5-layer stack of BN in Ab Ca Ac Ca Ab stacking, stacking sequence read from the bottom up, capital letters denote anions by r2SCAN+rVV10 -> interlayer spacing between layers 1 and 2 from the bottom (nearest atomic planes) 3.275 Å, interlayer spacing between layers 2 and 3 from the bottom (nearest atomic planes) 3.269 Å, interlayer spacing between layers 3 and 4 from the bottom (nearest atomic planes) 3.269 Å, interlayer spacing between layers 4 and 5 from the bottom (nearest atomic planes) 3.275 Å
a stack of MoSe2, WSe2 and WSe2 (bottom to top) in AbA BcB CbC stacking, sites lettered from the bottom, anions in capitals, strained to a common lattice by r2SCAN+rVV10 (remark: not checked against measurements) -> interlayer spacing between layers 1 and 2 from the bottom (nearest atomic planes) 3.269 Å, interlayer spacing between layers 2 and 3 from the bottom (nearest atomic planes) 3.265 Å
a 5-layer stack of MoS2 in AbA BcB CaC AcA CbC stacking, sites lettered from the bottom, anions in capitals by DFT-LDA (remark: not checked against measurements) -> interlayer spacing between layers 1 and 2 from the bottom (nearest atomic planes) 2.892 Å, interlayer spacing between layers 2 and 3 from the bottom (nearest atomic planes) 2.896 Å, interlayer spacing between layers 3 and 4 from the bottom (nearest atomic planes) 2.928 Å, interlayer spacing between layers 4 and 5 from the bottom (nearest atomic planes) 2.895 Å